HSE06 gives Sc on Si's site next to Si on C's site in 4H-SiC (P63mc) (in its lowest form at each charge) (remark: not checked against measurements) a minimum eigenvalue of the elastic dipole tensor P(q = +1), electron chemical potential at the VBM (positive for a defect that expands the host) of 11.7 eV, an intermediate principal component of the defect elastic dipole in charge state +1, Fermi energy at the valence-band maximum, positive for a defect that expands the host of 28.6 eV and a largest eigenvalue of the defect force-dipole tensor at charge +1, with the Fermi level at the valence band edge (positive when the defect expands the lattice) of 36.2 eV.
ωB97M-V/C-PCM//B3LYP-D4 gives the reaction of H3PO4 with In(OH)2(H2O)–SbH2 (model compound for InSb) that cleaves the In–Sb linkage in aqueous solution (with 3 extra explicit water molecules and 1 M etchant, route where the new group first attaches to the metal) (remark: this method missed its lab check; includes the metal's uptake of water; the metal may hold too few waters) a Gibbs free energy change from the separated reactants to the product complex at 25 °C of -9.0 kJ/mol.
RPBE//rev-vdW-DF2 predicts that chd adsorbed on Mo(110) precovered with 10.7 O per nm² (1.12 nm² cell, chd: 1,3-cyclohexadiene) (remark: the same calculation in rev-vdW-DF2 missed its lab check on clean surfaces; the layer rearranges into a higher form than its reference, and a lower one may exist; the layer has a lower arrangement that the search missed) has a ΔE_ads (negative for stable adsorption) of -0.17 eV and a ΔE_ads relative to the clean surface (positive = weaker adsorption) of 0.83 eV.
harmonic transition-state theory on RPBE//rev-vdW-DF2 predicts that the reaction H2* + Cl* → HCl* + H* on Ni-terminated δ-Ni2Si(100) (axes b < a < c) precovered with 5.7 Cl per nm² (1.05 nm² cell) (remark: an adsorbed state may be short-lived) has a log10 kb (s⁻¹ per site, unit coverages) at 300 °C of 7.3.
HSE06 predicts that the (N_O + V_O) complex in corundum (Al2O3) (total magnetic moment 1 μB for q = +2 and 0 μB for q = +1, metastable configuration at q = +2) has a transition level ε(+/2+) measured from the VBM of 1.68 eV and a transition level ε(+/2+) measured down from the CBM of 6.43 eV.
PBEsol + defect scattering theory gives the (N_i + V_Hf) complex in Hf2Si (I4/mcm) (remark: not checked against measurements) an isotropic average of the dilute-limit defect resistivity per at.% of 72.5 μΩ cm per at.%.
HSE06 on r²SCAN+rVV10 geometries predicts that zinc blende GaN co-doped with 4.17% Be and 4.17% Sn on the cation sites (zero stress, one Ga44Be2Sn2N48 special quasirandom structure (SQS)) (remark: this method missed its lab check) has a theoretical electronic band gap (counting any defect levels) of 2.77 eV.
r2SCAN gives an In atom (bonded to 6 O; 3.45 Å from the defect) at an O vacancy with one H 2.5 Å away (charge -1; as H on metal; the missing O was bonded to 2 In and 2 Zn; the metals nearest to the vacant site are In at 1.7 Å, Zn at 1.8 Å, In at 2.1 Å, Zn at 2.3 Å and Ga at 3.4 Å) in InGaZnO4 in a low-density amorphous state at 5.24 g/cm³ (remark: such values missed their lab check, which had only other elements; a learned potential made the glass; it may ionize in a larger cell; metals trap two of the electrons, and in HSE06 such forms are almost never as stable as charge +1; the sign means little, as η is near 1) a ¹¹⁵In nuclear quadrupole coupling constant (C_Q) of 100 MHz and an EFG asymmetry parameter η of 0.95.
RPBE on r²SCAN geometries predicts that Ir on Al's site in NiAl (Pm-3m) (rich limits set by the pure elements or spontaneous vacancies, ignoring other compounds) (remark: not checked against measurements) has a solution energy of Ir under Ni-rich conditions, relative to bulk Ir of 0.10 eV and a solution energy of Ir under Al-rich conditions, relative to bulk Ir of 1.14 eV.
r²SCAN+rVV10 with HSE06 band edges predicts that Rh_Cd in wurtzite CdSe (P63mc) (dopant-favourable growth limit, (Δμ_Rh, Δμ_Cd) = (0, -0.58) eV with respect to the elements) (remark: the defect may not keep this charge in a larger cell; not checked against measurements) has a formation energy at the VBM for charge state +3 of 1.62 eV.
r²SCAN on HSE06 geometries gives the (Ge_Si + Cu_i) complex in Si (charge 0, spin 1/2, about C2v symmetry, nucleus: Si with 4 Si at 2.35 Å, 4.77 Å from the atom with the most spin, mean of 2 alike) (remark: probably depends on the cell's size) a spin-up minus spin-down electron count in the atom's Voronoi cell of 0.030 electrons.
harmonic transition-state theory on rev-vdW-DF2 gives breakdown of Al(C2H5)2F already adsorbed on Al/Ru-terminated RuAl(110) into Al(C2H5)F* and C2H5* (remark: this method missed its lab check on barriers) a decadic logarithm of the forward rate coefficient in s⁻¹ at 200 °C of 12.0, a decadic logarithm of the forward rate coefficient in s⁻¹ at 300 °C of 12.1, a decadic logarithm of the forward rate coefficient in s⁻¹ at 400 °C of 12.2, a log10 kb (s⁻¹ per site, unit coverages) at 300 °C of 8.9 and a log10 of the reaction probability per gas-surface collision at 300 °C of 0.0.
RPBE predicts that isolated Al(ads) at step B (triangular microfacet) of Zn(0001) (remark: the same calculation in r2SCAN+rVV10 missed its lab check on barriers; the adatom is metastable, as it's lower once it enters or rearranges the surface; probably depends on the cell's size) has a terrace hopping barrier, upper terrace of 0.105 eV, an Ehrlich–Schwoebel barrier for hopping (step-descent saddle energy minus terrace saddle energy) of 0.283 eV and an additional step-edge barrier for exchange descent, taken as descent saddle energy minus terrace saddle energy of -0.168 eV.
r²SCAN+rVV10 gives a C atom (bonded to 3 H and C) of intact adsorbed BuNH2 on Co(0001) (clean surface) (θ = 1.19 nm⁻²) a minimum C–H bond length of 1.09 angstrom, a distance from C to its farthest bonded H neighbor of 1.10 angstrom, a bond distance R(C–C) of 1.52 angstrom and a height h above the top non-H atom of the adsorbate-free slab of 3.6 angstrom.
PBEsol on r²SCAN geometries predicts that one impact of a neutral 5 eV Cl atom on fluorinated monoclinic HfO2(-111) surface with 18.3 F atoms per nm² (θ = 0°, impact point 0.1 Å from the uppermost Hf atom, impact parameter 0.54 Å to an F at +1.8 Å and 0.10 Å to an Hf at 0 Å relative to the top, Ts = 0 K, at the instant of maximum projectile force) (remark: not checked against measurements; one trajectory, not a mean) has an E_pot relative to the resting slab plus the isolated projectile of 1.80 eV.
r2SCAN predicts that a Ga atom (with a share of the trapped electrons; neighbours O at 1.84, 1.90 and 2.03 Å; nearest metal Zn at 2.56 Å; 1.59 Å from the defect) at an O vacancy (charge 0; the missing O was bonded to 2 In, 1 Ga and 1 Zn; nearest metals Ga at 1.6 Å, In at 1.9 Å, Zn at 2.3 Å, In at 2.7 Å and Ga at 3.0 Å) in amorphous phase of In-Ga-Zn-O with 1:1:2 cation stoichiometry (remark: not checked against measurements; a learned potential made the glass; includes a lasting rearrangement of the glass; with the core hole its sign may differ) has an initial-state Ga 1s binding energy relative to the average for gallium in the defect-free film of 0.25 eV and an initial-state contribution to the Ga 1s binding energy shift, referenced to the same atom with no defect present of 0.31 eV.